Computed values

We ran r2SCAN on a (100) slab of CaBe2Ge2-type LaNi2As2 (terminated by LaNi2As2 over LaNi2As2) and found that its work function φ is 3.91 eV.
We ran r2SCAN on a (001) slab of La2Ag3InGa4 (P-4m2) (terminated by Ag over 2 Ga) and found that its work function φ is 4.25 eV.
When the (100) surface of La2MnPt3Si4 (P-4m2) (ending in LaPt2Si2 over LaMnPtSi2) is calculated with r2SCAN, the work function φ is 4.04 eV.
When a (100) slab of Y2Mn2B2C (C2/m) (terminated by B over Mn) is calculated with r2SCAN, the work function φ is 4.33 eV.
When a (001) slab of BaPtAuSn2 (P4/nmm) (terminated by half a plane of Ba over Sn) is calculated with r2SCAN, the work function φ is 2.09 eV.
When a (041) slab of GdReB4 (Pbam) (terminated by 2 B over GdReB2) is calculated with r2SCAN, the work function φ is 3.92 eV.
We ran r2SCAN on a (11-21) slab of LaAg3Al2 (P6/mmm) (terminated by half a plane of Ag over LaAg2Al2) and found that its work function φ is 3.61 eV.
When a (100) slab of Ba4Pt (P2/m) (terminated by Ba over Ba and Pt) is calculated with r²SCAN+rVV10, the work function φ is 2.48 eV.
We ran r2SCAN on a (101) slab of BaLaMn2O6 (P4/mmm) (terminated by half a plane of BaO over MnO2) and found that its work function φ is 3.47 eV.
When a (001) slab of Pd5HgSe (P4/mmm) (terminated by half a plane of Se over 2 Pd) is calculated with r2SCAN, the work function φ is 5.23 eV.
When a (121) slab of CrAu4 (I4/m) (terminated by CrAu4 over CrAu4) is calculated with r2SCAN, the work function φ is 4.96 eV.
We ran r2SCAN on a (011) slab of Sc5Ag4Si6 (Immm) (terminated by Si over Sc) and found that its work function φ is 3.36 eV.